DFT results

crystal & space group & case & method & theoretical E_gap [eV] \\
\hline
In8TeSSe6 & No. 160 & (0001) in-plane biaxial strain of -2% & PBEsol+D3(BJ) & 0.64 \\
LiBeP & No. 129 & (001) in-plane biaxial strain of +1.5%, no out-of-plane cell relaxation & GW (G0W0@LDA) & 2.05 \\
hafnium germanate & No. 65 & - & HSEsol & 3.20 \\
GeC7 & No. 215 & (001) in-plane biaxial strain of +1%, no out-of-plane cell relaxation & GFN1-xTB (tight binding) & 4.23 \\
TiMo2NbS8 & No. 156 & (0001) in-plane biaxial strain of +2%, no out-of-plane cell relaxation & DFT-LDA & 0.00 \\
LaFe2Pb2 & I4/mmm & - & MS2 & 0.00 \\
NiCoO2 & No. 166 & same cell size and shape as PdCoO2 & GGA-PBE & 0.00 \\
W3MoGe2Si6 & C2/m & -3% biaxial strain in the (100) plane & SCAN & 0.00 \\